Compound; Symmetry; Case; Theory; Remark; Mean electron effective mass [m_e]
TiMo2S8; P-3m1; -; GFN1-xTB (tight binding); -; 1.62
ZnCsP; P-6m2; -2.4% [1-100] uniaxial strain, lateral dimensions fixed; DFT-PBEsol; doubtful; 0.34
PuCs2Cl6; P-3m1; -; HLE17; doubtful; 2.97
Au2AgCsSe2; C2/m; biaxially strained by +0.8% in the (001) plane; DFT-HSE06; -; 0.39
Ga2GeO5; C2/c; -; DFT-r2SCAN; -; 0.27
HfCs2I3Cl3; Fmm2; -; DFT-r2SCAN; doubtful; 1.41
rhombohedral S; -; at 1.5 GPa; r2SCAN+D3(BJ); doubtful; 0.79
Al2Ga5InP2As6; Fmm2; biaxially strained by -3% in the (001) plane; DFT-r2SCAN; doubtful; 0.17